First-principles data

tetragonal Li8GdAg (P4mm); DFT (r2SCAN); ρ_calc: 2.46 g/cc; energy above the convex hull of competing phases: 17 meV atom⁻¹; E_coh per atom: 1.99 eV/atom; N(E_F): 0.48 per eV per atom